PET-OMat-S (machine-learned potential) predicts that RuPd3Ir2Si3 (Amm2) has a volume of 14.4 A^3/atom.

r2SCAN predicts that Br₆In₂Nb (C2/m) has a heat of formation of -1.03 eV per atom.

AM05 gives CuAsSe4 (C2/m) (remark: doubtful: it includes the strain energy of another functional's geometry) a heat of formation of -0.01 eV per atom.

CHGNet 0.3.0 (machine-learned potential) predicts that CoMoRu₃Ti₃ (P4mm) (+1% biaxial strain in the (100) plane) has a volume of 14.4 A^3/atom.

rSCAN predicts that ordered Hf₁.₅Zr₀.₅SiTe (P3m1) has a density of states N(E) averaged over approximately E_F ± 0.2 eV of 0.249 states/eV per atom.

PBEsol predicts that hcp Cu (P63/mmc) (+1.5% biaxial strain in the (0001) plane) has a density of states N(E) averaged over approximately E_F ± 0.2 eV of 0.324 states/eV per atom, a mean Fermi speed of 9.567 10⁵ m/s, an E_strain of 4.567 meV atom⁻¹ and an avg. in-plane stress (+ = tension) of 4.507 GPa.

r2SCAN predicts that CsNa₂O₄V (I4̄2m) (remark: doubtful) has a hole effective mass (harmonic mean over directions) of 2.195 m0.

MACE-MPA-0 (machine-learned potential) predicts that FeNi₃S₄ (I4̄2m) has a volume of 16.0 A^3/atom.